Calculated properties

rev-vdW-DF2 gives the reaction Si2H6* → 2 SiH3* on Ni/Si-terminated NiSi(111) precovered with 1.9 Me-amd per nm² (1.54 nm² cell, Me-amd: N,N'-dimethylacetamidinate) (remark: this method missed its lab check on clean surfaces' barriers; the layer rearranges into a higher form than its reference, and a lower one may exist; the search may have missed a lower arrangement of the layer; the barrier may be far too high, as the top wasn't joined to the reactant; getting through the layer probably has a higher barrier; no saddle, as the path falls straight to the products) a proposed-path E_max relative to infinitely separated product adsorbates of 1.45 eV.
r2SCAN on HSE06 geometries gives lanthanum replacing hafnium neighboring phosphorus replacing silicon in HfSiO₄ [I4₁/amd, No. 141] (charge +1, spin 1/2, about C2v symmetry, nucleus: La with 8 O at 2.29 to 2.49 Å, part of the defect, 2.43 Å from the atom with the most spin) (remark: not a gapped ground state in this method; the isotropic part lacks core polarization) an isotropic part of the ¹³⁹La hyperfine tensor of 11.1 MHz and an anisotropic ¹³⁹La hyperfine coupling constant b (A∥ = a + 2b) of 70.5 MHz.
DFT-PBEsol gives the band of the O-H stretch of hydrogen-bonded OH bonded to three Al (one mode per cell) at the reacting site after the step O-SiMe3* + AlMe3 → O-AlMe2* + SiMe4 (earlier: SiMe3(NMe2) binds at O-H and loses NMe2 as HNMe2) on surface-hydroxylated α-Al₂O₃(0001) with bridge-bonded OH at an areal density of 15.3 nm⁻² (simulation cell of 1.4 nm²) (remark: such values missed their lab check in r2SCAN+rVV10; the product may have lower forms) a harmonic vibrational frequency of 3026 cm-1.
CCSD(T)//ωB97X-D3(BJ) gives gaseous W(CO)2 (name: dicarbonyltungsten) an EA (adiabatic) of 1.79 eV.
DD-RSH-CAM + a hydrogenic model with r2SCAN's band mass gives tin replacing aluminum in luzonite-type Ga₀.₇₅Al₀.₂₅As (alloy with ordered site occupancies) (remark: this method missed its lab check) a transition level ε(+1/0) measured from the VBM of 1.89 eV and a transition level ε(+1/0) measured down from the CBM of 0.00 eV.
transition-state theory on rev-vdW-DF2//r2SCAN+rVV10 gives the reaction O-H* + O-Ti(OiPr)3* → (O)2Ti(OiPr)2* + iPrOH (later ligand exchange; following O-H* + Ti(OiPr)4 → O-Ti(OiPr)3* + iPrOH; the grafted Ti is bonded to two O and one OH of the surface) on amorphous Ta₂O₅ with 4.7 OH/nm² (surface supercell of 1.27 nm²) (remark: r2SCAN+rVV10 missed its lab check on barriers; one patch of a glass that a learned potential made; the products lie above the transition state) a log10 of the rate constant in s⁻¹ from the start of the path at 100 °C of 11.6, a log10 of the rate constant in s⁻¹ from the start of the path at 200 °C of 11.8, a log10 of the rate constant in s⁻¹ from the start of the path at 300 °C of 11.9 and a log10 of the rate constant in s⁻¹ from the start of the path at 400 °C of 12.0.
ωB97M-V/SMD//B3LYP-D4 with no outer waters gives [Hg(HSO₄)(H₂O)₅]⁺(aq) (octahedral, singlet, ligand bound by 1 sulfuryl O, protonated at sulfuryl O; ligand, in any protonation state: sulfate) a Hg charge in Knizia's intrinsic atomic orbital scheme of 1.53 e, an intrinsic atomic orbital charge on the hydrogen sulfate ligand of -0.94 e, an average intrinsic atomic orbital (IAO) charge per coordinated water molecule of 0.08 e and a q_IAO(most positive H) of 0.439 e.
ωB97M-V/SMD//B3LYP-D4 with no outer waters gives the aqueous [Hf(C₂H₂O₃)(H₂O)₆]²⁺ ion (dodecahedral, singlet, ligand bound by 1 alcohol O and 1 carboxyl O; ligand, in any protonation state: glycolate) a Hf charge in Knizia's intrinsic atomic orbital scheme of 1.78 e, an intrinsic atomic orbital charge on the glycolate ligand of -1.08 e, an average intrinsic atomic orbital (IAO) charge per coordinated water molecule of 0.22 e and a q_IAO(most positive H) of 0.449 e.
RPBE ΔSCF on r2SCAN+rVV10 geometries predicts that a C atom (bonded to O and Co, and to Ir of the surface; one of 4 alike) of intact adsorbed dicobalt hexacarbonyl tert-butylacetylene on bare Ir(111) (coverage 0.63 per nm²) (remark: not checked against measurements; partly dissociated, with a bond stretched by over 18%; at best metastable, as a reacted form is lower) has a core-level C 1s binding-energy shift (relative to C bonded to O and Co in gaseous CCTBA, a mean over 6 such atoms, after adding the adsorbate-free surface's work function) of -1.99 eV.
LDA on r2SCAN+rVV10 geometries gives a free-standing (101) film of 6 cation layers cut from tetragonal (P42/nmc) Hf0.5Zr0.5O2 (indexed on a 3.6 × 3.6 × 5.2 Å cell, Hf and Zr in alternate planes, with 2 H2O taken up on each face, doped with 1 Ge for Hf per 45 Å² cell, dopants in the second cation layer at the face with the higher vacuum level before doping) (remark: the same calculation in r2SCAN+rVV10 missed its lab check) a Ge segregation energy relative to the film center, negative when favorable of -0.172 eV per Ge.
PW6B95-D3(BJ)//ωB97X-D3(BJ) gives the gas-phase reaction Nb(CH₃O)F₄ + CH₃OH → Nb(CH₃O)₂F₃ + HF (remark: the same calculation in ωB97M-V missed its lab check on transition metals' reaction enthalpies) a ΔH of reaction at 298 K of 13.1 kJ/mol.
r2SCAN on HSE06 geometries gives chromium replacing aluminum in wurtzite AlN [P6₃mc, No. 186] (charge 0, spin 3/2, about Cs symmetry, nucleus: Al with 4 N at 1.89 to 1.90 Å, 3.13 Å from the atom with the most spin) (remark: the isotropic part lacks core polarization) an isotropic component of the aluminum-27 hyperfine interaction of 4.71 MHz and a ²⁷Al anisotropic hyperfine constant b (A∥ = a + 2b) of 0.68 MHz.
DFT (r2SCAN) gives a Ga atom (bonded to 4 O; 3.84 Å from the defect) at an O vacancy holding one H (charge -1; as H on metal; the missing O was bonded to 3 Ga; nearest metals Ga at 2.0 Å, Ga at 2.2 Å, Ga at 2.2 Å, Ga at 3.4 Å and In at 3.5 Å) in non-crystalline In-Ga oxide of metal composition In:Ga = 1:5 (remark: such values missed their lab check; a learned potential made the glass; it may ionize in a larger cell; metals trap two of the electrons, and in HSE06 such forms are almost never as stable as charge +1; the sign means little, as η is near 1) a gallium-71 quadrupolar coupling C_Q of 13.9 MHz and an electric field gradient asymmetry parameter of 0.99.
r2SCAN ΔSCF gives a Zn atom (neighbours O at 1.85, 1.90 and 1.91 Å; nearest metal Zn at 3.03 Å) in non-crystalline In-Zn oxide of metal composition In:Zn = 1:2 (quenched sample no. 7, free of defects) (remark: not checked against measurements; a learned potential made the glass) a core-electron binding energy shift ΔCEBE of Zn 2p from the Zn mean in the defect-free film of 0.40 eV.
DFT (r2SCAN) predicts that an O atom (bonded to 3 In; 2.67 Å from the defect) at interstitial H (charge +1; as a hydroxyl; nearest metals In at 2.6 Å, Ga at 2.6 Å, Ga at 2.7 Å, In at 2.9 Å and In at 2.9 Å) in non-crystalline In-Ga oxide of metal composition In:Ga = 3:1 (remark: such values missed their lab check; a learned potential made the glass) has a ¹⁷O QCC (C_Q) of 1.67 MHz and an electric field gradient asymmetry parameter of 0.89.
r2SCAN+rVV10 with HSE06 band edges gives Sn on Se's site in MgZnSe2 [P-4m2] (an ordered alloy, in the growth that favours it most, with chemical potentials relative to the elements of 0 eV for Sn and -1.66 eV for Se) (remark: not checked against measurements) a formation energy at the VBM for charge state +2 of 0.78 eV, a formation energy at the VBM for charge state +1 of 1.57 eV, a formation energy at the VBM for charge state 0 of 2.89 eV, a formation energy at the VBM for charge state -1 of 4.92 eV, a formation energy at the VBM for charge state -2 of 8.21 eV and a defect formation energy with EF halfway between the VBM and CBM of 2.89 eV.
DFT (r2SCAN) predicts that interstitial H in amorphous In-Sn-Zn oxide (In:Sn:Zn = 4:1:1) (charge +1, as a hydroxyl whose O is bonded to Zn at 2.04 Å, In at 2.21 Å, In at 2.30 Å, with the next O 1.58 Å from H) (remark: a learned potential made the glass; this method's wavenumbers just missed their lab check) has a calculated harmonic O-H stretch frequency of 2736 cm-1, a d_O-H of 1.016 Å and a Bader charge of the hydrogen atom of 0.62 e.
r2SCAN+rVV10 gives the reaction Zr-O + NH3 → Zr-NH2 + H-O of one molecule with one Zr-O bond in amorphous phase of Zr₂Al₂O₇ (attack at the Zr of one ZrO8 unit, on a typical 2.17 Å bond whose leaving O is linked to 1 Al and 2 Zr at 97° and 112° to it) (remark: this method missed its lab check on reaction energies; a learned potential made the glass; other bonds change too; the search is unsure in glasses with a metal; the attacked bond doesn't fully break) a reaction free energy (25 °C, 1 bar of each gas) of 3.17 eV, a reaction free energy (400 °C, 1 bar of each gas) of 3.87 eV and a reaction free energy (900 °C, 1 bar of each gas) of 4.76 eV.
hybrid DFT (HSE06) predicts that C on O's site next to C on Si's site in alpha-quartz SiO2 [P3221] (in its lowest form at each charge) (remark: depends on the cell's size; not checked against measurements) has a formation energy change ΔE_form of the defect in charge state 0 for a -1.5% hydrostatic change in cell volume of -41 meV, a formation energy change ΔE_form of the defect in charge state 0 for a +1.5% hydrostatic change in cell volume of 58 meV, a ΔE_form (-2% biaxial strain, (001) plane, q = 0) of -249 meV, a ΔE_form (+2% biaxial strain, (001) plane, q = 0) of 387 meV, a formation enthalpy change of the defect in charge state 0 with uniaxial loading along [100] to -1% strain, preferred orientation of -116 meV and a formation enthalpy change of the defect in charge state 0 with uniaxial loading along [100] to +1% strain, preferred orientation of 29 meV.
DFT (r2SCAN) predicts that a single interstitial Re atom in a-W₅₀Si₂₀N₃₀ (initially placed in the largest voids and relaxed, averaged over sites) (remark: not checked against measurements; a learned potential made the glass; an estimate, as the glass settled further at some sites) has an E_sol (ref. bulk Re) of 0.87 eV.
ωB97M-V/SMD//B3LYP-D4 predicts that the cleavage of the Si–H bond in Si(SiH₃)F₂-H (Si cluster model) by aqueous NH₂O⁻ (extra explicit waters: 3, etchant: 1 M, mechanism: associative, path: alternative to the lowest found) (remark: this method missed its lab check; rough, as a constrained structure stands in for a saddle) has a Gibbs energy of activation at 25 °C taken as the largest increase from the reactants or any preceding minimum of 59.5 kJ/mol.
rev-vdW-DF2 gives SiH₄/Si-terminated Mo₃Si(110) with an I precoverage of 6.7 nm⁻² (A = 1.35 nm²) (remark: this method missed its lab check on clean surfaces; an adsorbed state may be short-lived) an adsorption energy E_ads (negative = bound) of -0.18 eV.
optB88-vdW//rev-vdW-DF2 gives *HI → *H + *I on Mo(321), I precoverage 6.3 atoms/nm² (A = 1.11 nm²) (remark: the same calculation in rev-vdW-DF2 missed its lab check on clean surfaces' barriers) a transition-state energy relative to the separately adsorbed products of 1.92 eV.
hybrid DFT (HSE06) gives O_i near the SiO₂/Al₀.₂₅Ga₀.₇₅N interfaces (polar faces of Al₀.₂₅Ga₀.₇₅N) (0.5 Å into the amorphous SiO2 from interface 2, the N face, (000-1), of Al0.25Ga0.75N against SiO2, bonded to 1 Ga + 1 Si at charge +2, bonded to 1 Ga + 1 Si at charge -2) (remark: one site in one model; includes a wider rearrangement of the stack; the defect moves or rebonds away from this site; an unsure charge correction; its depth differs with its charge; this method missed its lab check) a thermodynamic charge-state transition energy (0/-2) from the valence band top of Al₀.₂₅Ga₀.₇₅N of 2.31 eV, a (0/-2) charge transition level below the CBM of Al₀.₂₅Ga₀.₇₅N of 1.41 eV, a thermodynamic charge-state transition energy (0/-2) measured from the valence band top of amorphous SiO₂ of 3.16 eV and a thermodynamic transition level (0/-2), energy below the conduction band minimum of amorphous SiO₂ of 4.31 eV.
r2SCAN ΔSCF predicts that gallium replacing indium neighboring silicon replacing indium in bixbyite In₂O₃ (charge +1, on the In site with 6 O at 2.13 to 2.23 Å, atom: Ga with 5 O at 1.91 to 2.18 Å, part of the defect) (remark: such values missed their lab check, which had only other elements) has a Ga 2p core-level binding energy shift relative to substitutional Ga on the In site in charge state 0 of 0.27 eV, a Ga 2p BE shift due to initial-state effects, relative to the Ga-on-In defect at q = 0 of 0.27 eV and a final-state contribution to the Ga 2p core-level shift relative to Ga on the In site in charge state 0 of 0.00 eV.
r2SCAN+rVV10 gives the reaction B-N-H* + Ti(NMe2)4 → B-N-Ti(NMe2)3* + HNMe2 (next cycle's ligand exchange; following N-H* + BCl3 → N-BCl2* + HCl and then N-BCl2* + NH3 → N-BCl(NH2)* + HCl and then N-BCl(NH2)* + NH3 → N-B(NH2)2* + HCl; the grafted B is bonded to one NH of the surface) on β-Si₃N₄(0001) surface with 6.0 NH₂/nm² and 6.0 NH/nm² (simulation cell of area 1.50 nm²) a ZPE correction to the activation energy relative to the adsorbed state of -0.11 eV, a ΔZPE (separated reactants → transition state) of -0.09 eV, a ZPE(adsorbed pre-reaction complex) − ZPE(separated reactants) of 0.03 eV and a ZPE(separated products) − ZPE(separated reactants) of 0.00 eV.
LDA on r2SCAN+rVV10 geometries predicts that a short-circuited TiN(111)/Hf₀.₅Zr₀.₅O₂(001)/TiN(111) capacitor with a polar Pca2_1 film and N-terminated electrodes (8 cation planes thick, ordered alloy, rock-salt TiN strained to fit the film, abrupt single-domain model, polarization counted from cubic fluorite, with 1 O added for each outermost cation at its top interface, polarized toward the top interface) (remark: not checked against measurements; an electrode reconstructed; an electrode reconstructed in the reference capacitor) has an n-type Schottky barrier shift at the top interface with respect to the stoichiometric case of -1.84 eV.
r2SCAN+rVV10 gives a surface Ta atom (bonded to 5 N, and to 2 C of the adsorbate; 0.1 Å below the adsorbate-free surface's top heavy atom; one of 2 alike) beside intact adsorbed dicobalt hexacarbonyl tert-butylacetylene on bare, distorted (100) surface of cubic TaN (coverage 0.65 × 10¹⁴ cm⁻²) (remark: the thin slab distorts; the surface is metastable, as it has a lower form; a lower magnetic state wasn't used; partly dissociated, with a bond stretched by over 18%) a minimum bond distance r_min(Ta–N) of 2.20 Å, a longest Ta–N bond length of 2.61 Å, a d_min(Ta_surf–C_ads) of 2.23 Å and a d_max(Ta–C) to the adsorbate of 2.29 Å.
hybrid DFT (HSE06) predicts that boron replacing magnesium neighboring gallium replacing magnesium in rocksalt MgO (charge +1, spin 1/2, about Cs symmetry, nucleus: Mg with 6 O at 2.04 to 2.12 Å and 1 B at 2.53 Å, 2.53 Å from the atom with the most spin) (remark: this charge is never the stable one) has a ²⁵Mg quadrupolar coupling constant CQ of -1.51 MHz, an asymmetry parameter η of 0.67, a Voronoi spin population of the atom of 0.006 electrons and a s-projected spin magnetization within the atom's PAW sphere of 0.002 electrons.
transition-state theory with Eckart tunneling on PW6B95-D3(BJ)//ωB97X-D3(BJ) gives the gas-phase reaction W(OH)₃F₃ + H₂O → W(OH)₄F₂ + HF (remark: the same calculation in ωB97M-V missed its lab check on rates) a base-10 logarithm of the limiting high-pressure rate constant k∞ in cm³ molecule⁻¹ s⁻¹ at 100 °C of -22.8, a base-10 logarithm of the limiting high-pressure rate constant k∞ in cm³ molecule⁻¹ s⁻¹ at 200 °C of -20.9, a base-10 logarithm of the limiting high-pressure rate constant k∞ in cm³ molecule⁻¹ s⁻¹ at 300 °C of -19.7 and a base-10 logarithm of the limiting high-pressure rate constant k∞ in cm³ molecule⁻¹ s⁻¹ at 400 °C of -18.8.
RPBE//rev-vdW-DF2 gives adsorbed HCOO on Me-amd-precovered (2.5 nm⁻²) Rh(111) (1.57 nm² cell, Me-amd: N,N'-dimethylacetamidinate) (remark: the same calculation in rev-vdW-DF2 missed its lab check on clean surfaces) a ΔEf (vs. H₂O(g), CH₄(g), H₂(g)) of 2.24 eV.
hybrid DFT (HSE06) gives Se on Si's site next to Te on Si's site in diamond cubic Si [Fd-3m] (net spin 1 μB at charge +1 and 0 μB at charge 0) (remark: depends on the cell's size; from an extrapolated curve; such barriers missed their lab check, and real ones can be far lower) an Eb,n (classical, CC diagram, q = +1 before capture) of 0.18 eV.